Calculated properties

trisilylamine adsorbed on amorphous SiO2 with 4.1 Si-CH3 per nm², coverage 0.69 per nm², intact; rev-vdW-DF2//r²SCAN+rVV10 (remark: not checked against measurements; one small patch, and a learned potential made the glass); adsorbate binding energy E_b (more negative = stronger binding): -0.56 eV
O₂ bound to hydroxylated α-Al₂O₃(0001), areal density of bridging OH 15.3/nm², coverage 0.73 per nm², intact; RPBE-D3//r²SCAN+rVV10 (remark: not checked against measurements); adsorbate binding energy E_b (more negative = stronger binding): -0.13 eV
Al(CH₃)₂Cl(ads) on Rh(111); rev-vdW-DF2 (remark: this method missed its lab check; some starts fell apart, so it may be short-lived); adsorption energy ΔE_ads (exothermic negative): -1.97 eV; reaction energy to form it from solid aluminum and gaseous CH₄, HCl and H₂: -1.83 eV
Cl atom adsorbed on bare RuO₂(110), coverage 0.85 per nm²; rev-vdW-DF2 (remark: the same calculation in r2SCAN+rVV10 missed its lab check); adsorbate binding energy E_b (more negative = stronger binding): -3.01 eV; adsorption energy using one-half the total energy of free Cl₂ as the zero: -1.59 eV
HF adsorbed on fluorinated anatase TiO2(101), with 5.2 terminal F and 5.2 bridging F per nm², coverage 0.86 per nm², intact; HSE06-D3//r²SCAN+rVV10 (remark: not checked against measurements); adsorbate binding energy E_b (more negative = stronger binding): -0.20 eV
Zr(NEtMe)4 adsorbed on Si(110), with one H on each top Si atom, coverage 0.60 per nm², intact; r²SCAN+rVV10 (remark: not checked against measurements); adsorbate binding energy E_b (more negative = stronger binding): -0.68 eV
EtCOOH adsorbed on Si0.5Ge0.5(100)-(2×1), with one H on each dimer atom, coverage 0.82 per nm², intact; RPBE-D3//r²SCAN+rVV10 (remark: not checked against measurements; one random arrangement of the alloy; at best metastable, as a reacted form is lower in r2SCAN+rVV10); adsorbate binding energy E_b (more negative = stronger binding): -0.26 eV
thiophene adsorbed on bare monoclinic WO3(001), coverage 0.92 per nm², intact; r²SCAN+rVV10 (remark: not checked against measurements); adsorbate binding energy E_b (more negative = stronger binding): -0.81 eV